First-principles data

PET-OMat-S (machine-learned potential) run on MgSn2Zn3S3Se3 (P31m) (remark: doubtful: the cell and its end members may not have kept one structure) finished: excess enthalpy over a mechanical mixture of P3m1 MgZnSSe and P3m1 SnZnSSe = 57.50 meV atom⁻¹